Crystal & System & Method & Remark & IE (positive polar face) [eV] & IP on the negative side of the polarization [eV] & Electron affinity (positive polarization face) [eV] & Electron affinity (negative polarization face) [eV] & Calculated bandgap (counting any surface states) [eV] \\
\hline
slab model of the orthorhombic Pca21 ZrO2 (001) surface (free-standing, 6 cation layers) & polar axis c, with 2 H2O taken up on each face and 1 × (H⁺ taken off on the positive face and H⁺ added on the negative face) per 27 Å² cell & HSE06 on r2SCAN+rVV10 geometries & not checked against measurements; sensitive to the arrangement of H; the k-mesh can miss a band edge & 6.79 & 6.15 & 1.40 & 0.77 & 5.4 \\
free-standing cubic (P-43m) HfO2(111) slab with 5 cation layers & at +1.5% biaxial strain, bare, held to its symmetry & r2SCAN+rVV10 & not checked against measurements; keeps its phase only while its symmetry is held; the k-mesh can miss a band edge & 6.87 & 6.82 & 2.56 & 2.51 & 4.3 \\